First-principles data

orthorhombic Ag3Zn3Ge2 in Pmm2, #25 was studied in GGA-PBEsol (remark: doubtful: it includes the strain energy of another functional's geometry), where its E_form equals 0.09 eV per atom.